Computed values

formula	space group	functional	remark	mixing enthalpy with respect to R-3m Sc3Hf5N8 and R-3m Sc3Ti5N8 [meV per atom]
scandium hafnium titanium nitride (Sc3HfTi4N8)	C2/m, No. 12	BLYP	doubtful: it includes the strain energy of another functional's geometry	9.279